DFT results

- rhombohedral HfTiC (No. 160): vdW-DF-C09 E$_{f}$ -0.73 eV/atom